Computed values

Formula	Case	Functional	Remark	Fermi level above the 4H-SiC VBM at which charge states +4 and +3 have equal formation energy [eV]
Si on C's site near the interface of nitrided SiO2 on the polar faces of 4H-SiC	0.7 Å into the 4H-SiC from interface 1, the Si face, (0001), of 4H-SiC against nitrided SiO2, at a site bonded to 4 Si	HISS	one site in one model; a metastable level in HSE06; includes a wider rearrangement of the stack; its rebonding leaves an atom further out short of a bond; not converged with the cell's size; the same calculation in HSE06 missed its lab check	0.70